Computed values

When rhombohedral Y-Ir-Cu compound Y2IrCu3 in R-3m, #166 (with the lattice vectors of Y2IrNi3) is calculated with HSE06, the mean density of states in a window of roughly ±0.2 eV centred on EF is 0.464 states/eV per atom.